Computed values

Crystal & Symmetry & Case & experimental value & Functional & Remark & net magnetization [μB/atom] \\
\hline
La$_2$VAlO$_6$ & P4/mmm, #123 & - & - & RPBE & - & 0.19 \\
Al5Co2MnPtCu & Pm & - & - & DFT-LDA & - & 0.15 \\
MnNb2O6 & P42/mnm & -1.6% uniaxial strain along [110] & - & GGA-PBEsol & - & 0.56 \\
NiPt & R$\bar{3}$m, #166 & on the lattice of IrPt & unstrained NiPt (disordered, Fm-3m): saturation moment per atom = 0.25 μB (disordered, vibrating sample magnetometer) & DFT-LDA & - & 0.48 \\
Co$_2$PF & R3m, #160 & - & - & r2SCAN+rVV10 & - & 0.66 \\
Fe$_2$Co$_3$Ni$_3$ & Pmc2$_1$, #26 & +3.6% shear strain between [001] and [010] & - & GGA-PBEsol & - & 1.46 \\
Sc2MnS4Cl2 & I4/mmm & +0.75% shear strain between [110] and [001] & - & r2SCAN+rVV10 & - & 0.33 \\
VMn$_7$C$_2$ & P4/mmm, #123 & - & - & DFT-LDA & doubtful & 0.01 \\